Calculations on Al4GaInN6 (Pm, No. 6) with DFT-LDA (remark: doubtful: it includes the strain energy of another functional's geometry) yield an enthalpy of mixing ΔH_mix from the Pm end members GaAl2N3 and InAl2N3 of 10.70 meV per atom.